| formula | space group | case | method | remark | result |
|---|---|---|---|---|---|
| HfRhSn | P-62m | DFT-r2SCAN optimised crystal structure | LAK + Boltzmann transport with a constant relaxation time | the same calculation in r2SCAN missed its lab check on Hall coefficients for a constant mean free path; so anisotropic that a polycrystal's value can lie far from the mean; numerically unsure, as it hardly conducts in one direction | weak-field ordinary Hall coefficient at 295 K with the magnetic field along the a axis 5.62 ×10⁻¹⁰ m³/C; initial slope dρ_H/dB of the ordinary Hall resistivity at 295 K for B ∥ c (negative if electron-like) -37.5 ×10⁻¹⁰ m³/C; low-field ordinary Hall constant at 295 K, averaged over field directions (positive if hole-like) -8.76 ×10⁻¹⁰ m³/C |
| SnMo6S8 | R-3 | DFT-r2SCAN optimised crystal structure | HSE06 + Boltzmann transport with a constant relaxation time | the same calculation in r2SCAN missed its lab check on Hall coefficients for a constant mean free path; the mean Hall coefficient's sign depends on the scattering that is assumed | weak-field ordinary Hall coefficient at 295 K with the magnetic field along the a axis -0.857 ×10⁻¹⁰ m³/C; initial slope dρ_H/dB of the ordinary Hall resistivity at 295 K for B ∥ c (negative if electron-like) -1.63 ×10⁻¹⁰ m³/C; low-field ordinary Hall constant at 295 K, averaged over field directions (positive if hole-like) -1.11 ×10⁻¹⁰ m³/C |
| Zr5Sb3As | P63/mcm | DFT-r2SCAN optimised crystal structure | PBEsol + Boltzmann transport with a constant relaxation time | the same calculation in r2SCAN missed its lab check on Hall coefficients for a constant mean free path; a component's sign depends on the scattering that is assumed | weak-field ordinary Hall coefficient at 295 K with the magnetic field along the a axis -7.58 ×10⁻¹⁰ m³/C; initial slope dρ_H/dB of the ordinary Hall resistivity at 295 K for B ∥ c (negative if electron-like) -2.13 ×10⁻¹⁰ m³/C; low-field ordinary Hall constant at 295 K, averaged over field directions (positive if hole-like) -5.76 ×10⁻¹⁰ m³/C |
| Pt2B | P63/mmc | DFT-r2SCAN optimised crystal structure | r²SCAN + Boltzmann transport with a constant relaxation time | this method missed its lab check on Hall coefficients for a constant mean free path; the lattice has imaginary phonons at 295 K in one or more functionals | weak-field ordinary Hall coefficient at 295 K with the magnetic field along the a axis 0.286 ×10⁻¹⁰ m³/C; initial slope dρ_H/dB of the ordinary Hall resistivity at 295 K for B ∥ c (negative if electron-like) 1.16 ×10⁻¹⁰ m³/C; low-field ordinary Hall constant at 295 K, averaged over field directions (positive if hole-like) 0.576 ×10⁻¹⁰ m³/C |
| ScIrGe | Pnma | at the r2SCAN equilibrium geometry, lattice constants ordered b < a < c | r²SCAN + SOC + Boltzmann transport with a constant mean free path | the same calculation in r2SCAN missed its lab check; the mean Hall coefficient's sign depends on the scattering that is assumed | weak-field ordinary Hall coefficient at 295 K with the magnetic field along the a axis 19.0 ×10⁻¹⁰ m³/C; initial slope dρ_H/dB of the ordinary Hall resistivity for B ∥ b at 295 K (negative if electron-like) -1.09 ×10⁻¹⁰ m³/C; initial slope dρ_H/dB of the ordinary Hall resistivity at 295 K for B ∥ c (negative if electron-like) -26.9 ×10⁻¹⁰ m³/C; low-field ordinary Hall constant at 295 K, averaged over field directions (positive if hole-like) -2.98 ×10⁻¹⁰ m³/C |
| LiZrSe2 | P-3m1 | DFT-r2SCAN optimised crystal structure | HSE06 + Boltzmann transport with a constant relaxation time | the same calculation in r2SCAN missed its lab check on Hall coefficients for a constant mean free path; the lattice has imaginary phonons at 295 K in one or more functionals; so anisotropic that a polycrystal's value can lie far from the mean | weak-field ordinary Hall coefficient at 295 K with the magnetic field along the a axis -0.282 ×10⁻¹⁰ m³/C; initial slope dρ_H/dB of the ordinary Hall resistivity at 295 K for B ∥ c (negative if electron-like) -2.90 ×10⁻¹⁰ m³/C; low-field ordinary Hall constant at 295 K, averaged over field directions (positive if hole-like) -1.15 ×10⁻¹⁰ m³/C |
| cubic Laves phase YIr2 | - | DFT-r2SCAN optimised crystal structure | PBEsol + Boltzmann transport with a constant relaxation time | the same calculation in r2SCAN missed its lab check on Hall coefficients for a constant mean free path; the mean Hall coefficient's sign depends on the scattering that is assumed | weak-field ordinary Hall coefficient at 295 K -3.29 ×10⁻¹⁰ m³/C |
| Mo3Ir | Pm-3n | DFT-r2SCAN optimised crystal structure | r²SCAN + Boltzmann transport with a constant mean free path | this method missed its lab check; the lattice has imaginary phonons at 295 K in one or more functionals; the mean Hall coefficient's sign depends on the scattering that is assumed; the bands' parts of the mean Hall coefficient nearly cancel, so unequal scattering could change even its sign | weak-field ordinary Hall coefficient at 295 K 0.470 ×10⁻¹⁰ m³/C |
| La4Si4I3 | C2/m | r²SCAN geometry, b < c < a setting | r²SCAN + SOC + Boltzmann transport with a constant relaxation time | the same calculation in r2SCAN missed its lab check on Hall coefficients for a constant mean free path; without dispersion, so weakly bound layers or chains may lie too far apart; may not be converged; so anisotropic that a polycrystal's value can lie far from the mean; numerically unsure, as it hardly conducts in one direction | low-field ordinary Hall constant at 295 K, averaged over field directions (positive if hole-like) 2.66 ×10⁻¹⁰ m³/C |
| Au2Al | Pnma | at the r2SCAN equilibrium geometry, lattice constants ordered b < a < c | r²SCAN + SOC + Boltzmann transport with a constant mean free path | the same calculation in r2SCAN missed its lab check | weak-field ordinary Hall coefficient at 295 K with the magnetic field along the a axis 3.26 ×10⁻¹⁰ m³/C; initial slope dρ_H/dB of the ordinary Hall resistivity for B ∥ b at 295 K (negative if electron-like) 0.532 ×10⁻¹⁰ m³/C; initial slope dρ_H/dB of the ordinary Hall resistivity at 295 K for B ∥ c (negative if electron-like) 4.98 ×10⁻¹⁰ m³/C; low-field ordinary Hall constant at 295 K, averaged over field directions (positive if hole-like) 2.92 ×10⁻¹⁰ m³/C |
| Cr3Si-type Mo3Al | - | DFT-r2SCAN optimised crystal structure | HSE06 + Boltzmann transport with a constant mean free path | the same calculation in r2SCAN missed its lab check; the mean Hall coefficient's sign depends on the scattering that is assumed | weak-field ordinary Hall coefficient at 295 K -2.03 ×10⁻¹⁰ m³/C |
| PdAl | P213 | DFT-r2SCAN optimised crystal structure | r²SCAN + SOC + Boltzmann transport with a constant mean free path | the same calculation in r2SCAN missed its lab check | weak-field ordinary Hall coefficient at 295 K 7.18 ×10⁻¹⁰ m³/C |
| ScAuAl | P-62c | DFT-r2SCAN optimised crystal structure | r²SCAN + SOC + Boltzmann transport with a constant mean free path | the same calculation in r2SCAN missed its lab check; so anisotropic that a polycrystal's value can lie far from the mean | weak-field ordinary Hall coefficient at 295 K with the magnetic field along the a axis 2.20 ×10⁻¹⁰ m³/C; initial slope dρ_H/dB of the ordinary Hall resistivity at 295 K for B ∥ c (negative if electron-like) 32.8 ×10⁻¹⁰ m³/C; low-field ordinary Hall constant at 295 K, averaged over field directions (positive if hole-like) 12.4 ×10⁻¹⁰ m³/C |
| Lu2Ni2Al | Immm | structure optimized with r2SCAN, axes chosen so that c > b > a | LAK + Boltzmann transport with a constant mean free path | the same calculation in r2SCAN missed its lab check; so anisotropic that a polycrystal's value can lie far from the mean | weak-field ordinary Hall coefficient at 295 K with the magnetic field along the a axis -5.10 ×10⁻¹⁰ m³/C; initial slope dρ_H/dB of the ordinary Hall resistivity for B ∥ b at 295 K (negative if electron-like) 2.12 ×10⁻¹⁰ m³/C; initial slope dρ_H/dB of the ordinary Hall resistivity at 295 K for B ∥ c (negative if electron-like) 1.52 ×10⁻¹⁰ m³/C; low-field ordinary Hall constant at 295 K, averaged over field directions (positive if hole-like) -0.488 ×10⁻¹⁰ m³/C |
| RhPb2 | I4/mcm | DFT-r2SCAN optimised crystal structure | HSE06 + Boltzmann transport with a constant mean free path | the same calculation in r2SCAN missed its lab check; the mean Hall coefficient's sign depends on the scattering that is assumed | weak-field ordinary Hall coefficient at 295 K with the magnetic field along the a axis 1.12 ×10⁻¹⁰ m³/C; initial slope dρ_H/dB of the ordinary Hall resistivity at 295 K for B ∥ c (negative if electron-like) -2.63 ×10⁻¹⁰ m³/C; low-field ordinary Hall constant at 295 K, averaged over field directions (positive if hole-like) -0.133 ×10⁻¹⁰ m³/C |
| Ca7Tl3N2 | Cmmm | r2SCAN-optimized geometry with lattice parameters c < a < b | LAK + Boltzmann transport with a constant relaxation time | the same calculation in r2SCAN missed its lab check on Hall coefficients for a constant mean free path; a component's sign depends on the scattering that is assumed; may not be converged; so anisotropic that a polycrystal's value can lie far from the mean | weak-field ordinary Hall coefficient at 295 K with the magnetic field along the a axis 0.688 ×10⁻¹⁰ m³/C; initial slope dρ_H/dB of the ordinary Hall resistivity for B ∥ b at 295 K (negative if electron-like) 1.33 ×10⁻¹⁰ m³/C; initial slope dρ_H/dB of the ordinary Hall resistivity at 295 K for B ∥ c (negative if electron-like) 8.80 ×10⁻¹⁰ m³/C; low-field ordinary Hall constant at 295 K, averaged over field directions (positive if hole-like) 3.61 ×10⁻¹⁰ m³/C |
| Hf5Sn3 | P63/mcm | DFT-r2SCAN optimised crystal structure | HSE06 + Boltzmann transport with a constant mean free path | the same calculation in r2SCAN missed its lab check | weak-field ordinary Hall coefficient at 295 K with the magnetic field along the a axis -0.631 ×10⁻¹⁰ m³/C; initial slope dρ_H/dB of the ordinary Hall resistivity at 295 K for B ∥ c (negative if electron-like) 15.3 ×10⁻¹⁰ m³/C; low-field ordinary Hall constant at 295 K, averaged over field directions (positive if hole-like) 4.67 ×10⁻¹⁰ m³/C |
| delta-Pd2Al3 | - | DFT-r2SCAN optimised crystal structure | r²SCAN + Boltzmann transport with a constant relaxation time | this method missed its lab check on Hall coefficients for a constant mean free path | weak-field ordinary Hall coefficient at 295 K with the magnetic field along the a axis 2.92 ×10⁻¹⁰ m³/C; initial slope dρ_H/dB of the ordinary Hall resistivity at 295 K for B ∥ c (negative if electron-like) 3.94 ×10⁻¹⁰ m³/C; low-field ordinary Hall constant at 295 K, averaged over field directions (positive if hole-like) 3.26 ×10⁻¹⁰ m³/C |
| Mg2Hg | Pnma | at the r2SCAN equilibrium geometry, lattice constants ordered b < a < c | r²SCAN + SOC + Boltzmann transport with a constant mean free path | the same calculation in r2SCAN missed its lab check; the mean Hall coefficient's sign depends on the scattering that is assumed | weak-field ordinary Hall coefficient at 295 K with the magnetic field along the a axis 0.846 ×10⁻¹⁰ m³/C; initial slope dρ_H/dB of the ordinary Hall resistivity for B ∥ b at 295 K (negative if electron-like) -3.49 ×10⁻¹⁰ m³/C; initial slope dρ_H/dB of the ordinary Hall resistivity at 295 K for B ∥ c (negative if electron-like) 0.754 ×10⁻¹⁰ m³/C; low-field ordinary Hall constant at 295 K, averaged over field directions (positive if hole-like) -0.630 ×10⁻¹⁰ m³/C |
| RhGa3 | P42/mnm | r2SCAN structure | HSE06 + Boltzmann transport with a constant mean free path | the same calculation in r2SCAN missed its lab check; a component's sign depends on the scattering that is assumed | weak-field ordinary Hall coefficient at 295 K with the magnetic field along the a axis 8.04 ×10⁻¹⁰ m³/C; initial slope dρ_H/dB of the ordinary Hall resistivity at 295 K for B ∥ c (negative if electron-like) -26.2 ×10⁻¹⁰ m³/C; low-field ordinary Hall constant at 295 K, averaged over field directions (positive if hole-like) -3.36 ×10⁻¹⁰ m³/C |
| B1 LaTe | - | DFT-r2SCAN optimised crystal structure | PBEsol + Boltzmann transport with a constant relaxation time | the same calculation in r2SCAN missed its lab check on Hall coefficients for a constant mean free path; without dispersion, so weakly bound layers or chains may lie too far apart | weak-field ordinary Hall coefficient at 295 K -3.67 ×10⁻¹⁰ m³/C |
| NaAlGe | P4/nmm | DFT-r2SCAN optimised crystal structure | LAK + Boltzmann transport with a constant mean free path | the same calculation in r2SCAN missed its lab check; so anisotropic that a polycrystal's value can lie far from the mean | weak-field ordinary Hall coefficient at 295 K with the magnetic field along the a axis 254 ×10⁻¹⁰ m³/C; initial slope dρ_H/dB of the ordinary Hall resistivity at 295 K for B ∥ c (negative if electron-like) -3.92 ×10⁻¹⁰ m³/C; low-field ordinary Hall constant at 295 K, averaged over field directions (positive if hole-like) 168 ×10⁻¹⁰ m³/C |
| RhSn | P213 | - | r²SCAN + Boltzmann transport with electron-phonon scattering | this method missed its lab check on Hall coefficients for a constant mean free path; may not be converged | weak-field ordinary Hall coefficient at 295 K -1.10 ×10⁻¹⁰ m³/C; phonon-limited Hall mobility μH at 295 K 2.3 cm2/V·s |
| D024 HfPt3 | P63/mmc | DFT-r2SCAN optimised crystal structure | r²SCAN + SOC + Boltzmann transport with a constant relaxation time | the same calculation in r2SCAN missed its lab check on Hall coefficients for a constant mean free path; a component's sign depends on the scattering that is assumed | weak-field ordinary Hall coefficient at 295 K with the magnetic field along the a axis 37.2 ×10⁻¹⁰ m³/C; initial slope dρ_H/dB of the ordinary Hall resistivity at 295 K for B ∥ c (negative if electron-like) 132 ×10⁻¹⁰ m³/C; low-field ordinary Hall constant at 295 K, averaged over field directions (positive if hole-like) 68.9 ×10⁻¹⁰ m³/C |